Computed values

We ran TASK on interstitial oxygen near the interface of an Al2O3 layer on Ga-terminated GaAs(001) (1.4 Å into the amorphous Al2O3 from interface 2, the lower cation-terminated (001) face of GaAs against Al2O3, bonded to 1 Al + 1 O at charge 0, bonded to 1 Al + 1 Ga at charge -2) (remark: one site in one model; one charge is only metastable; the same calculation in HSE06 missed its lab check) and found that its Et − Ev (0/-2), GaAs is -0.67 eV.